Calculated properties

According to LAK on r2SCAN geometries, GaAs (F-43m) with Si on 1.56% of the Ga sites (3.4×10²⁰ cm⁻³) (periodic array of neutral dopants, at the undoped r2SCAN lattice, no spin-orbit coupling) (remark: the same calculation in HSE06 missed its lab check; the sampled k-points may miss some valleys) has a blue shift of the absorption edge of the undoped host at the same electron concentration in jellium of 0.520 eV, an optical effective mass for the same electron doping modelled by a uniform neutralising background instead of dopants of 0.190 m0 and a bare plasma frequency ω_p of the dopant-free host with equally many electrons in jellium of 1.58 eV. According to rev-vdW-DF2//r2SCAN+rVV10, the ligand transfer F* + SiHCl(CH3)2 → Cl* + SiHF(CH3)2, which hands Cl to a top Zr atom (originally bonded to 5 F and 3 O) on fluorinated (-111) facet of m-ZrO2 carrying 18.0 F per square nanometre (1.33 nm² surface cell) (remark: r2SCAN+rVV10 missed its lab check on barriers; a lower path may exist; includes a rearrangement after desorption; the starting site has a lower form; the surface is metastable, as it has a lower form) has an overall activation energy with desorption included, taken as the largest climb from any state to a later one of 1.50 eV. According to LAK on r2SCAN geometries, a Zn atom (bonded to 6 O at 2.02 to 2.36 Å) in amorphous InGaZnO4 (a-InGaZnO4) (pristine structure from quench run 5) (remark: such values missed their lab check; a learned potential made the glass) has a C_Q(⁶⁷Zn) of 16.5 MHz. At the PBEsol on HSE06 geometries level, a pair made of substitutional C on the Si site and a Si vacancy (CSi–VSi) in beta-Si3N4 (charge 0, spin 1, about C1 symmetry, nucleus: C with 3 N at 1.28 to 1.43 Å, part of the defect, 3.46 Å from the atom with the most spin) (remark: the ground state is unsure) shows a carbon-13 contact hyperfine coupling of -1.18 MHz, a b(¹³C) (where A∥ = a + 2b) of 0.23 MHz and a ∫(ρ↑ − ρ↓) dV over the atom's Voronoi cell of 0.002 electrons. According to hybrid DFT (HSE06), hexagonal LuRu3B2 [No. 191] (DFT-r2SCAN optimised crystal structure) has a (ρ₀λ)_a, constant mean free path of 12.7 ×10⁻¹⁶ Ω m², a resistivity–mean free path product for transport along c, constant-λ approximation of 7.52 ×10⁻¹⁶ Ω m² and a ρλ (constant λ, from direction-averaged σ) of 10.3 ×10⁻¹⁶ Ω m². At the r2SCAN+rVV10//rev-vdW-DF2 level, the reaction SiI3N(C(CH3)(NCH3))(CH3)* → Me-amd* + SiI3* on Si-terminated IrSi(011) (axes b < a < c) (Me-amd: N,N'-dimethylacetamidinate) (remark: not checked against measurements; a lower, chelated state may have been missed) shows a reaction energy with each species adsorbed separately of -2.19 eV. At the transition-state theory on r2SCAN+rVV10 level, dimethylbis(methylcyclopentadienyl)hafnium adsorbed on bare platinum(111) (1.07 nm² supercell) (remark: a lower, reacted state exists; its electronic state is in doubt) shows an Arrhenius desorption activation energy of the intact molecule at 250 °C of 2.23 eV, a log10(ν_des / s⁻¹) for desorption of the intact molecule at 250 °C of 19.8, a log10 of the rate coefficient for molecular desorption in s⁻¹ at 150 °C of -6.8, a log10 of the rate coefficient for molecular desorption in s⁻¹ at 250 °C of -1.7, a log10 of the rate coefficient for molecular desorption in s⁻¹ at 350 °C of 1.8 and a log10 of the rate coefficient for molecular desorption in s⁻¹ at 450 °C of 4.2. According to optB88-vdW//rev-vdW-DF2, the reaction Al(CH3CH(CH3)O)(N(CH3)2)2* → Al(N(CH3)2)2* + CH3CH(CH3)O* on Al-terminated Al3Ti(110) (remark: the same calculation in rev-vdW-DF2 missed its lab check) has an E_a from the adsorbed reactant of 0.69 eV and a transition-state energy referenced to the vapor-phase reactant of -2.38 eV. At the r2SCAN on rescaled PBEsol geometries level, a suspended (110)-oriented film, 1.8 nm in thickness, of cubic CoAl [No. 221] (9 ML thick) shows an electronic density of states at the Fermi energy, N(E_F) of 0.390 states/(eV atom). According to r2SCAN+rVV10//rev-vdW-DF2, the surface reaction CH3(ads) → CH2(ads) + H(ads) on C49-TiSi2(021) with Si termination (lattice parameters a < c < b) (remark: not checked against measurements) has a reaction energy with each species adsorbed separately of 0.42 eV. At the DFT (r2SCAN) level, a pair made of a F interstitial defect and a H interstitial defect (F_i–H_i) in m-HfO2 (net magnetization 1 μB (q = +1), 0 μB (q = 0)) (remark: from an extrapolated curve; such values missed their lab check) shows an energy released on relaxing charge state +1 from the equilibrium geometry of charge state 0 to its own of 1.16 eV and a Huang–Rhys factor on the q = +1 potential energy surface, starting from the q = 0 structure of 36. According to ωB97X-D3(BJ), the gas-phase reaction Ru(chd)(CO)2 + Si(CH3)(OSiH3)3 → Ru(Si(OSiH3)3)(CH3)(chd)(CO)2 (second reactant: a molecular model of a methyl; surface modeled: a low-k organosilicate; chd: 1,3-cyclohexadiene) has an entropy of activation at 298 K with respect to the free reactants (singlet channel, 1 bar standard state) of -217.3 J/(mol K) and a ΔZPE‡ (singlet, relative to separated reactants) of 4.1 kJ mol⁻¹. At the PBEsol + harmonic transition-state theory on rescaled r2SCAN geometries and vibrations level, O_i migration in hexagonal Os [No. 194] (fastest direction: [001], at 1 bar H2O and 1 bar H2, dilute limit, compound formation neglected) (remark: the same calculation in r2SCAN missed its lab check on diffusivities; reaching this path from the most stable site may cost more) shows a log10 permeability in atoms/(m·s) at 100 °C of -67.5, a log10 permeability in atoms/(m·s) at 400 °C of -28.4 and a log10 permeability in atoms/(m·s) at 800 °C of -10.2. According to transition-state theory on rev-vdW-DF2//r2SCAN+rVV10, hexafluoroacetylacetone (enol) adsorbed on bare copper(111) (0.88 nm² periodic slab, gas held at 10 Pa) (remark: this method missed its lab check on desorption) has a log10 of the equilibrium fractional coverage by the intact molecule at 250 °C, ignoring reactions of -13.3. According to ωB97M-V//ωB97X-D3(BJ), the gas-phase protolysis WOCl4 + CH3OH → WO(CH3O)Cl3 + HCl has an Eckart-barrier tunneling enhancement factor at the highest saddle point at 100 °C of 1, an Eckart-barrier tunneling enhancement factor at the highest saddle point at 200 °C of 1, an Eckart-barrier tunneling enhancement factor at the highest saddle point at 300 °C of 1 and an Eckart-barrier tunneling enhancement factor at the highest saddle point at 400 °C of 1. At the hybrid DFT (HSE06) level, a pair made of a substitutional Au atom and a substitutional C atom (AuSi–CSi) in Si (charge -1, spin 1, about C3v symmetry, nucleus: Si with 4 Si at 2.36 Å, 6.22 Å from the atom with the most spin, mean of 3 alike) shows a ∫(ρ↑ − ρ↓) dV over the atom's Voronoi cell of 0.017 electrons, an atomic s spin population ρ_s (PAW sphere) of 0.002 electrons and an atomic p spin population ρ_p (PAW sphere) of 0.007 electrons.